Computed values

Crystal & Symmetry & Case & Functional & Atomic volume [Å^3/atom] \\
\hline
Ag$_{4}$RhNi & I422 & - & r²SCAN & 16.5 \\
Cr2NiPtN & P4/mmm & - & PET-OMat-S (machine-learned potential) & 11.6 \\
Na$_{2}$Mg$_{2}$PBi & P4mm & - & r²SCAN & 24.8 \\
GaBNSb & P3m1 & +3.6% biaxial strain in the (0001) plane & PBEsol & 15.9 \\
La2AgCu & P4/mmm & - & HSE06 & 26.6 \\
Ni6Ge2Si & P-6 & - & MACE-MPA-0 (machine-learned potential) & 11.6 \\
Mg$_{2}$CdSc$_{6}$Ga$_{3}$ & Cmmm & - & PET-OMat-S (machine-learned potential) & 20.7 \\
CeNiAs & P63/mmc & - & HSE06 & 19.8 \\
InGa$_{4}$AlNAs$_{5}$ & Cm & - & PBEsol & 21.3 \\
Ga$_{9}$NAs$_{8}$ & P31m & (10$\bar{1}$0) biaxial strain, ε = +2.4% & GFN1-xTB (tight binding) & 23.3 \\
ZrTiAs & I4/mmm & at 15 GPa & HSE06 & 16.1 \\
Li$_{2}$SOH$_{2}$ & Pmn2$_{1}$ & - & r²SCAN+rVV10 & 10.8 \\